* K4P2S6·4H2O (P21/c, #14): r2SCAN high-frequency dielectric constant 3.20, ionic dielectric constant 3.45, RI 1.79, birefringence magnitude 0.030, below-gap reflectance 0.080, electronic contribution to the polarizability 41.0 Å³ per formula unit
* K2NaCoC6N6 (P21/c, #14): r2SCAN high-frequency dielectric constant 2.47, ionic dielectric constant 2.91, RI 1.57, birefringence magnitude 0.017, below-gap reflectance 0.050, electronic contribution to the polarizability 21.1 Å³ per formula unit
* Sr2YWO6 (P21/c): PBEsol+U high-frequency dielectric constant 4.62, ionic dielectric constant 18.5, RI 2.15, birefringence magnitude 0.019, below-gap reflectance 0.133, electronic contribution to the polarizability 18.0 Å³ per formula unit
* CrNaF6 (Pnma, #62): r²SCAN+U and HSE06 high-frequency dielectric constant 2.33, ionic dielectric constant 3.29, RI 1.53, birefringence magnitude 0.025, below-gap reflectance 0.044, electronic contribution to the polarizability 7.67 Å³ per formula unit
* clinopyroxene-type VLiO3: r2SCAN (remark: has imaginary modes) high-frequency dielectric constant 3.66, RI 1.91, birefringence magnitude 0.193, below-gap reflectance 0.098, electronic contribution to the polarizability 6.51 Å³ per formula unit, highest polar LO phonon frequency 1042 cm^-1
* SnK2Br6 (P4/mnc, #128): r²SCAN and r²SCAN+rVV10 (remark: has imaginary modes) high-frequency dielectric constant 3.42, ionic dielectric constant 4.83, RI 1.85, birefringence magnitude 0.038, below-gap reflectance 0.089, electronic contribution to the polarizability 30.4 Å³ per formula unit
* GaInCu2O4 (P-3m1, #164): HSE06 high-frequency dielectric constant 4.56, RI 2.14, birefringence magnitude 0.198, below-gap reflectance 0.131, electronic contribution to the polarizability 12.7 Å³ per formula unit
* BeZnS2 (P-4m2, #115): r2SCAN high-frequency dielectric constant 5.21, ionic dielectric constant 2.81, RI 2.28, birefringence magnitude 0.026, below-gap reflectance 0.153, electronic contribution to the polarizability 9.41 Å³ per formula unit
* NbTaCrO6 (P42nm, #102): HSE06 high-frequency dielectric constant 6.15, RI 2.48, birefringence magnitude 0.319, below-gap reflectance 0.181, electronic contribution to the polarizability 15.2 Å³ per formula unit
* GeSi2S6 (C2/c): HSE06 high-frequency dielectric constant 4.97, RI 2.23, birefringence magnitude 0.118, below-gap reflectance 0.145, electronic contribution to the polarizability 28.0 Å³ per formula unit
* Cu2La2O2TeS (P4mm, #99): HSE06 high-frequency dielectric constant 6.63, RI 2.57, birefringence magnitude 0.179, below-gap reflectance 0.194, electronic contribution to the polarizability 23.3 Å³ per formula unit
* AlBi3S6 (Cmc21, #36): r²SCAN and r²SCAN+rVV10 high-frequency dielectric constant 10.6, ionic dielectric constant 50.6, RI 3.25, birefringence magnitude 0.088, below-gap reflectance 0.281, electronic contribution to the polarizability 44.3 Å³ per formula unit
* AlInAs2 (R3m, #160): HSE06 high-frequency dielectric constant 9.48, RI 3.08, birefringence magnitude 0.025, below-gap reflectance 0.260, electronic contribution to the polarizability 17.8 Å³ per formula unit
* MoZrGaO6 (P42nm, #102): r²SCAN+U and HSE06 high-frequency dielectric constant 5.19, ionic dielectric constant 110, RI 2.28, birefringence magnitude 0.108, below-gap reflectance 0.152, electronic contribution to the polarizability 14.2 Å³ per formula unit
* Mg4P6N12Te (I-43m, #217): HSE06 high-frequency dielectric constant 3.80, RI 1.95, birefringence magnitude 0.000, below-gap reflectance 0.104, electronic contribution to the polarizability 34.3 Å³ per formula unit
* CsGeTaS5 (P-1, #2): HSE06 high-frequency dielectric constant 5.92, RI 2.43, birefringence magnitude 0.839, below-gap reflectance 0.174, electronic contribution to the polarizability 30.7 Å³ per formula unit
* PtSeS (P21/m, #11): r²SCAN and r²SCAN+rVV10 high-frequency dielectric constant 17.5, ionic dielectric constant 1.38, RI 4.19, birefringence magnitude 0.994, below-gap reflectance 0.377, electronic contribution to the polarizability 12.2 Å³ per formula unit
* NbCsO3 (P21/c, #14): HSE06 high-frequency dielectric constant 3.25, RI 1.80, birefringence magnitude 0.118, below-gap reflectance 0.082, electronic contribution to the polarizability 9.72 Å³ per formula unit
* BaOCNI (Pnma, #62): HSE06 high-frequency dielectric constant 3.23, RI 1.80, birefringence magnitude 0.119, below-gap reflectance 0.081, electronic contribution to the polarizability 12.1 Å³ per formula unit
* MgGe2O5 (P-1, #2): r2SCAN high-frequency dielectric constant 3.54, ionic dielectric constant 8.33, RI 1.88, birefringence magnitude 0.063, below-gap reflectance 0.094, electronic contribution to the polarizability 8.87 Å³ per formula unit
* P2TeSe6 (R3, #146): r²SCAN and r²SCAN+rVV10 high-frequency dielectric constant 10.3, ionic dielectric constant 11.9, RI 3.21, birefringence magnitude 0.787, below-gap reflectance 0.275, electronic contribution to the polarizability 43.6 Å³ per formula unit
* K2ZrO3 (Pnma): r2SCAN high-frequency dielectric constant 2.94, ionic dielectric constant 5.62, RI 1.71, birefringence magnitude 0.125, below-gap reflectance 0.069, electronic contribution to the polarizability 10.0 Å³ per formula unit
* AlInMgF6 (P312, #149): r2SCAN high-frequency dielectric constant 2.33, ionic dielectric constant 10.0, RI 1.53, birefringence magnitude 0.001, below-gap reflectance 0.043, electronic contribution to the polarizability 9.96 Å³ per formula unit
* K2P2S6 (Immm, #71): r²SCAN and r²SCAN+rVV10 high-frequency dielectric constant 4.04, ionic dielectric constant 3.17, RI 2.01, birefringence magnitude 0.231, below-gap reflectance 0.113, electronic contribution to the polarizability 30.2 Å³ per formula unit
* Bi2Ba5O2 (P4/mmm, #123): HSE06 high-frequency dielectric constant 8.02, RI 2.83, birefringence magnitude 0.238, below-gap reflectance 0.229, electronic contribution to the polarizability 51.0 Å³ per formula unit
* BeCd3Se4 (P-43m, #215): HSE06 high-frequency dielectric constant 6.03, RI 2.46, birefringence magnitude 0.000, below-gap reflectance 0.177, electronic contribution to the polarizability 30.0 Å³ per formula unit
* scheelite-type TcNaO4 (I41/a, #88): HSE06 high-frequency dielectric constant 2.97, RI 1.72, birefringence magnitude 0.064, below-gap reflectance 0.070, electronic contribution to the polarizability 7.75 Å³ per formula unit
* Mg3Si9B36C (R3m, #160): HSE06 high-frequency dielectric constant 8.54, RI 2.92, birefringence magnitude 0.072, below-gap reflectance 0.240, electronic contribution to the polarizability 82.1 Å³ per formula unit
* SnPdSe3 (C2/m, #12): r²SCAN and r²SCAN+rVV10 high-frequency dielectric constant 9.45, ionic dielectric constant 1.43, RI 3.07, birefringence magnitude 0.673, below-gap reflectance 0.259, electronic contribution to the polarizability 23.3 Å³ per formula unit
* Ba4Hf3O10 (I4/mmm): r2SCAN high-frequency dielectric constant 4.21, ionic dielectric constant 27.4, RI 2.05, birefringence magnitude 0.007, below-gap reflectance 0.119, electronic contribution to the polarizability 32.4 Å³ per formula unit
* LaAs3O9 (C2221): r2SCAN high-frequency dielectric constant 3.00, RI 1.73, birefringence magnitude 0.080, below-gap reflectance 0.072, electronic contribution to the polarizability 19.3 Å³ per formula unit, highest polar LO phonon frequency 1027 cm^-1
* Mn2(PO4)Cl (Pna21): r²SCAN+U and HSE06 high-frequency dielectric constant 3.00, ionic dielectric constant 5.35, RI 1.73, birefringence magnitude 0.027, below-gap reflectance 0.072, electronic contribution to the polarizability 10.8 Å³ per formula unit